* PtNi4W [F-43m]: r²SCAN average QTAIM atomic volume of W 13.8 Å3, average QTAIM atomic volume of Ni 10.0 Å3, average QTAIM atomic volume of Pt 17.0 Å3
* Mn2ZnTl3F9 [P-3m1]: HSE06 maximum magnitude of the atomic-sphere moment μ(Mn) 4.27 μB